Compound & Space group & Method & Result \\
\hline
rhombohedral TiTaCuC (titanium tantalum copper carbide) & R3m & GGA-PBEsol & mean ρ0 × λ over crystal directions 24.19 10⁻¹⁶ Ω m²; resistivity–mean free path product in the basal plane 21.27 10⁻¹⁶ Ω m²; ρ × λ parallel to the c axis 33.32 10⁻¹⁶ Ω m²; νH 0.379 \\
tetragonal Ag-Ni-Cu compound Ag2NiCu & P4/mmm & GGA-PBEsol & mean ρ0 × λ over crystal directions 8.477 10⁻¹⁶ Ω m²; resistivity–mean free path product in the basal plane 8.030 10⁻¹⁶ Ω m²; ρ × λ parallel to the c axis 9.541 10⁻¹⁶ Ω m²; νH 0.364; polycrystalline P-wave velocity 4.537 km/s; polycrystalline transverse sound velocity 2.097 km/s \\